DFT results

Calculations on monoclinic barium cobalt oxide (BaCo3O6) (C2/m) (at 600 K) with r2SCAN+U yield a lattice thermal conductivity along the a axis within a single 100 nm grain of 16 W/m·K, an intragrain lattice thermal conductivity along b for a grain size of 100 nm of 15 W/m·K and a grain-interior phonon thermal conductivity parallel to c at 100 nm grain size of 2.7 W/m·K.
With DFT-r2SCAN, we obtain for Cu2Cr3GeS8 (R-3m) (at 300 K) (remark: metallic, and in good metals electrons carry most of the heat; the lattice part leaves out scattering by electrons, so may be too high) a lattice thermal conductivity along the a axis within a single 100 nm grain of 5.1 W/m·K, an intragrain lattice thermal conductivity along b for a grain size of 100 nm of 5.1 W/m·K and a grain-interior phonon thermal conductivity parallel to c at 100 nm grain size of 5.0 W/m·K.
Calculations on orthorhombic copper scandium tin sulfide (CuScSnS4) (Imma) (at 300 K) with DFT-r2SCAN yield a lattice thermal conductivity along the a axis within a single 100 nm grain of 2.6 W/m·K, an intragrain lattice thermal conductivity along b for a grain size of 100 nm of 2.5 W/m·K and a grain-interior phonon thermal conductivity parallel to c at 100 nm grain size of 2.1 W/m·K.
With DFT-r2SCAN, we obtain for hexagonal erbium nickel gallium sulfide (Er3NiGaS7) (P63) (at 300 K) a lattice thermal conductivity along the a axis within a single 100 nm grain of 0.98 W/m·K, an intragrain lattice thermal conductivity along b for a grain size of 100 nm of 0.98 W/m·K and a grain-interior phonon thermal conductivity parallel to c at 100 nm grain size of 1.6 W/m·K.
Calculations on CaP (P-62m) (at 300 K) with DFT-r2SCAN yield a lattice thermal conductivity along the a axis within a single 100 nm grain of 5.7 W/m·K, an intragrain lattice thermal conductivity along b for a grain size of 100 nm of 5.7 W/m·K and a grain-interior phonon thermal conductivity parallel to c at 100 nm grain size of 6.4 W/m·K.
With DFT-r2SCAN, we obtain for stranskiite (CuZn2(AsO4)2) (at 300 K) a lattice thermal conductivity along the a axis within a single 100 nm grain of 4.9 W/m·K, an intragrain lattice thermal conductivity along b for a grain size of 100 nm of 3.9 W/m·K and a grain-interior phonon thermal conductivity parallel to c at 100 nm grain size of 3.2 W/m·K.
Calculations on Ag2FeGaO4 (P-3m1) (at 300 K) with r2SCAN+U yield a lattice thermal conductivity along the a axis within a single 100 nm grain of 13 W/m·K, an intragrain lattice thermal conductivity along b for a grain size of 100 nm of 13 W/m·K and a grain-interior phonon thermal conductivity parallel to c at 100 nm grain size of 14 W/m·K.
With DFT-r2SCAN, we obtain for rhombohedral Au3AsS3 (R3c) (at 600 K) a lattice thermal conductivity along the a axis within a single 100 nm grain of 0.38 W/m·K, an intragrain lattice thermal conductivity along b for a grain size of 100 nm of 0.38 W/m·K and a grain-interior phonon thermal conductivity parallel to c at 100 nm grain size of 0.43 W/m·K.